With AM05, we obtain for the zirconium ruthenium aluminum carbide Zr₄RuAlC₂ in P-6m2 a density of states within about 0.4 eV of the Fermi energy of 0.567 states/eV per atom.